First-principles data

r2SCAN run on cubic Au (space group Fm-3m), freestanding [111]-oriented nanowire, 0.77 nm in diameter,, 19 atoms per period (remark: this method missed its lab check on elements' work functions; partly reconstructed from the ideal cut) finished: electron work function = 5.02 eV